First-principles data

Compound & Case & Method & Remark & Result \\
\hline
Si(100)-(2×1) slab fully Cl-capped at the dimers, one Cl per dimer atom & etch step (*Si)2(*SiCl)Si• + BCl3(g) → (*Si)2(*SiCl)SiCl + BCl2(g) (the dangling bond taking Cl from BCl3), 1.18 nm² cell & HSE06-D3(BJ)//r2SCAN+rVV10 with a CCSD(T) cluster correction & this method missed its lab check on barriers; semilocal DFT tends to lower or remove radicals' barriers & intrinsic barrier from the adsorbed state 1.24 eV; energy of the TS referenced to the separated reactants 0.91 eV; reverse barrier height referenced to the adsorbed products 0.24 eV; overall activation energy with desorption included, taken as the largest climb from any state to a later one 1.24 eV \\
α-quartz SiO₂(0001) with 9.7 OH per nm², all in geminal Si(OH)2 pairs & etch step (*O)SiF3 + CF2(g) → SiF3-CF2-*O (CF2 inserting into the Si-O back bond; once the site has reacted with 1 HF), 1.44 nm² cell & ωB97M-V//r2SCAN+rVV10 with a CCSD(T) cluster correction & r2SCAN+rVV10 missed its lab check on barriers; a higher saddle may lie on the way & intrinsic barrier from the adsorbed state 1.76 eV; energy of the TS referenced to the separated reactants 1.40 eV; reverse activation energy 1.78 eV \\